Simulation summary

Compound & Symmetry & Case & Functional & DOS within ~0.4 eV of E$_{F}$ [states/eV per atom] \\
\hline
Hf4ZrC2N3 & I4mm & neutral C-on-N antisite (site 3 of 3), 50-atom cell & DFT (r2SCAN) & 0.233 \\
SnGeTe$_{3}$ & Ima2 & $\mathrm{In_{Sn}}$ defect, substitution level 1/6 & hybrid DFT (HSE06) & 0.214 \\